| formula | system | theory | remark | onset of the O K-edge absorption (where the cross-section reaches 0.25 Mb) [eV] | centroid of the O K-edge absorption (over 528 to 548 eV) [eV] | peak energy of the O K-edge absorption (1st of 2 peaks) [eV] | peak energy of the O K-edge absorption (2nd of 2 peaks) [eV] |
|---|---|---|---|---|---|---|---|
| a-InGaZnO (In:Ga:Zn = 3:1:1) | O atom (neighbours Zn at 1.92 Å (which has 4 O), Zn at 1.94 Å (4 O), Zn at 1.96 Å (4 O), In at 2.17 Å (6 O); 2.98 Å from the defect) at an O vacancy (charge 0; the missing O was bonded to 2 In and 2 Zn; nearest metals In at 1.7 Å, Zn at 2.1 Å, In at 2.2 Å, Zn at 2.6 Å and Ga at 3.2 Å), broadening = 1 eV, energy calibrated to expt. ZnO peak | LAK with a full core hole on r²SCAN geometries | such values missed their lab check; a learned potential made the glass | 532.22 | 538.62 | 535.3 | 543.8 |
| amorphous In-Ga-Zn oxide (In:Ga:Zn = 2:1:1) | O atom (neighbours Ga at 1.82 Å (which has 4 O), In at 2.19 Å (6 O), In at 2.34 Å (6 O), In at 2.35 Å (5 O)), defect-free, quenched sample 4, 1 eV broadening, energy scale calibrated to ZnO's measured peak | r²SCAN with half a core hole | such values missed their lab check; a learned potential made the glass | 531.96 | 538.80 | 535.3 | 540.9 |